Calculated properties

tetragonal Li2BaS2 (I4/mmm, No. 139) | r2SCAN | barium 5p occupation number per atom: 6.0 | normalized first moment of the occupied Ba 5p projected density of states about the VBM: -12.49 eV | sulfur 3p occupation number per atom: 5.4 | normalized first moment of the occupied S 3p projected density of states about the VBM: -1.48 eV
Gd5O4(SeO3)2Cl3 (C2/m) | r2SCAN | chlorine 3p occupation number per atom: 5.5 | normalized first moment of the occupied Cl 3p projected density of states about the VBM: -1.45 eV | oxygen 2p occupation number per atom: 4.8 | normalized first moment of the occupied O 2p projected density of states about the VBM: -2.49 eV
orthorhombic Y3ScIn (Cmcm, No. 63) | r2SCAN | indium 5p occupation number per atom: 2.7 | EF-referenced center of mass of the occupied In 5p partial DOS: -1.73 eV
KMgP3O9 (P-6c2) | r2SCAN | potassium 3p occupation number per atom: 6.0 | normalized first moment of the occupied K 3p projected density of states about the VBM: -10.85 eV | phosphorus 3p occupation number per atom: 1.1 | normalized first moment of the occupied P 3p projected density of states about the VBM: -5.90 eV | oxygen 2p occupation number per atom: 5.1 | normalized first moment of the occupied O 2p projected density of states about the VBM: -3.08 eV